Computed values

Ca3RhGa3Ge2 (P-62m), (10-10) surface, 5.9 Å film
functional: HSE06 hybrid DFT
remark: doubtful: it includes the strain energy of another functional's geometry
surface energy γ: 1.1 J m⁻²

SrMgAu (001) surface (Pnma), slab thickness = 4.5 Å
functional: r2SCAN meta-GGA
DOS within ~0.2 eV of EF: 0.572 states/eV per atom

Ge6SSe3Te2 (P1), neutral Te vacancy (site 1 of 2), 36-atom cell
functional: DFT-LDA
calculated energy separation between the highest filled and lowest empty states: 0.132 eV

Sc2FeAg (110) surface (P4/mmm), slab thickness = 4.4 Å
functional: r2SCAN meta-GGA
remark: doubtful
DOS within ~0.2 eV of EF: 1.397 states/eV per atom

In5Sn2Bi5 (C2/m), germanium atom occupying a bismuth lattice site (12-fold site), 1/15 substitution
functional: BEEF-vdW
remark: doubtful: it includes the strain energy of another functional's geometry
substitutional energy: 0.6 eV

NiCu3 (P4/mmm)
functional: DFT-LDA
DOS within ~0.4 eV of EF: 0.755 states/eV per atom

HfMnPd6 (P6_3/mmc), cobalt atom occupying a manganese lattice site, 1/4 substitution
functional: GGA-PBEsol
lattice parameter along the a axis: 5.540 Å
lattice parameter c: 8.975 Å
mean dopant-site bond length (CN = 12): 2.749 Å
change in average atomic volume: -0.259 %

Zr2InN MAX phase, carbon atom occupying a nitrogen lattice site, 1/8 substitution
functional: r2SCAN meta-GGA
lattice parameter along the a axis: 3.301 Å
lattice parameter c: 14.90 Å
mean dopant-site bond length (CN = 6): 2.285 Å
change in average atomic volume: 0.595 %